First-principles data

clean InAs(001) β2(2×4), reaction AsH3(g) → AsH2* + H* (dissociative adsorption; AsH2 goes to the In atom and H to the As atom) at a threefold atom at the trench's edge and the dimer atom that it bears (bare In and bare As), surface supercell of 2.96 nm² by r²SCAN+rVV10 => As–In distance for the bond formed in the reaction, in the product 2.62 Å, H–As distance for the bond formed in the reaction, in the product 1.51 Å